Calculated properties

At the HSE06 with r²SCAN's spin-orbit shift level, MoSSe on WTe2 shows a calculated band gap E_g of WTe2 of 1.14 eV and a calculated band gap E_g of MoSSe of 1.94 eV.